{"formula": "gaseous ReO⁻", "case": "quintet, anion of: rhenium monoxide", "xc": "B2GP-PLYP-D3(BJ)//ωB97X-D3(BJ)", "remark": "the triplet is spin-contaminated, so the true gap may differ much", "triplet–quintet electronic energy gap, E(triplet) − E(quintet) [eV]": 0.43}
{"formula": "gaseous FeCl2(CO)2", "case": "name: dicarbonyldichloroiron", "xc": "ωB97M-V//ωB97X-D3(BJ)", "triplet–quintet electronic energy gap, E(triplet) − E(quintet) [eV]": 0.56}
{"formula": "gaseous NbMe", "case": "name: methylniobium", "xc": "ωB97M-V//ωB97X-D3(BJ)", "remark": "the triplet is spin-contaminated, so the true gap may differ much", "triplet–quintet electronic energy gap, E(triplet) − E(quintet) [eV]": 0.43}
{"formula": "gaseous FeO(OH)⁺", "case": "quintet, cation of: hydroxooxoiron", "xc": "B2GP-PLYP-D3(BJ)//ωB97X-D3(BJ)", "remark": "the triplet is spin-contaminated, so the true gap may differ much; spin-contaminated; an electronic state is unsure", "triplet–quintet electronic energy gap, E(triplet) − E(quintet) [eV]": 0.19}
{"formula": "gaseous MoCl2(PMe3)2", "case": "name: dichlorobis(trimethylphosphine)molybdenum", "xc": "ωB97M-V//ωB97X-D3(BJ)", "remark": "a ground state's spin is unsure", "triplet–quintet electronic energy gap, E(triplet) − E(quintet) [eV]": 0.08}
{"formula": "gaseous W(CO)(N2)", "case": "name: carbonyl(dinitrogen)tungsten", "xc": "ωB97M-V//ωB97X-D3(BJ)", "remark": "a ground state's spin is unsure", "triplet–quintet electronic energy gap, E(triplet) − E(quintet) [eV]": 0.10}